Within rev-vdW-DF2, the reaction Mo(EtCp)2* → Mo(EtCp)* + (EtCp)* on Mo(110) is found to have a Mo-C distance in the transition state (breaking bond) of 3.22 Å, a magnitude of the transition state's imaginary frequency (rigid slab) of 15 cm-1, a net Bader charge on the adsorbate in the transition state of -1.12 e and a zero-point correction to the forward barrier of 0.06 eV.